Simulation summary

We ran BEEF-vdW on rev-vdW-DF2 geometries on an ordered monolayer of the carboxylic acid C13H26O2 (R-COOH → RCOO* + H*, R = dodecyl, H* on a surface anion) on uncovered (110) surface of SnO$_2$ with the rutile structure (packing density 4.66 molecules/nm², 2 per supercell) (remark: not checked against measurements; sensitive to the slab's thickness; not every molecule is bonded to the surface; protons moved, so the layer isn't quite the equation's product) and found that its SAM formation energy per molecule vs the unfunctionalized surface and gas-phase precursor (negative if exothermic) is -2.21 eV.